Calculated properties

alpha-quartz silica (No. 154), S-Ge pair (S_O–Ge_Si), charge +1, spin 1/2, about C1 symmetry, nucleus: Si with 3 O at 1.58 to 1.59 Å and 1 S at 2.18 Å, 2.18 Å from the atom with the most spin
functional: r²SCAN on HSE06 geometries
net spin on the atom (in its Voronoi cell): -0.005 electrons

bare Si(111), with adatoms and rest atoms (2×2), one impact of a neutral 50 eV Ar atom, incident along the normal, on a line that passes 1.28 Å from Si 1.3 Å below the top and 1.35 Å from Si 1.8 Å below the top, slab at 0 K
functional: r²SCAN+rVV10 on r²SCAN geometries
remark: not checked against measurements; not converged with the k-mesh; one trajectory, not a mean
lasting energy change (of the relaxed slab holding the Ar and whatever left it, at rest, over the untouched slab and the free projectile): 12.93 eV